Computed values

SevenNet-0 (machine-learned potential) run on BaIrRhO6 (P312), -0.5% uniaxial strain along [0001] finished: strain energy = 0.072 meV atom⁻¹, σ (uniaxial, tension positive) = -0.286 GPa
PET-OMat-S (machine-learned potential) run on cubic manganese iron silicide MnFe2Si (Fm-3m, No. 225), -0.8% equibiaxial strain in (110) finished: strain energy = 2.393 meV atom⁻¹, average in-plane stress (σxx + σyy)/2 (tensile > 0) = -4.382 GPa
AM05 run on trigonal ZrSiC2 (P3m1, No. 156), +2.4% equibiaxial strain in (0001) finished: strain energy = 8.932 meV atom⁻¹, average in-plane stress (σxx + σyy)/2 (tensile > 0) = 4.571 GPa
PET-OMat-S (machine-learned potential) run on orthorhombic tridymite (silica) (C2221, No. 20), -1% equibiaxial strain in (001) finished: strain energy = 0.712 meV atom⁻¹, average in-plane stress (σxx + σyy)/2 (tensile > 0) = -0.710 GPa
GGA-PBEsol run on RbScO2 (P63/mmc), -2% uniaxial strain along [1-100] finished: strain energy = 3.612 meV atom⁻¹, σ (uniaxial, tension positive) = -4.050 GPa
r²SCAN run on tetragonal Rb4SSe (P4/mmm, No. 123), -0.5% equibiaxial strain in (001) finished: strain energy = 0.194 meV atom⁻¹, average in-plane stress (σxx + σyy)/2 (tensile > 0) = -0.151 GPa
r²SCAN run on CsK4H5 (C2/m), -1.5% biaxial strain in the (001) plane finished: strain energy = 1.028 meV atom⁻¹, average in-plane stress (σxx + σyy)/2 (tensile > 0) = -0.458 GPa
optB88-vdW run on In4NSbPAs (Cm), +0.75% uniaxial strain along [010] finished: strain energy = 0.150 meV atom⁻¹, σ (uniaxial, tension positive) = 0.173 GPa